Simulation summary

When Y$_{Zr}$-H$_{i}$ in hafnium zirconate (space group Pc, monoclinic) (spin magnetic moments of 1 and 0 μB in charge states +1 and 0, respectively, metastable in charge state 0) is calculated with r²SCAN (remark: the same atoms are lower as another defect; one charge would lose its carrier to a band; such energies were too low in their lab check), the vertical transition energy for radiative electron capture, initial charge state +1 is 3.57 eV.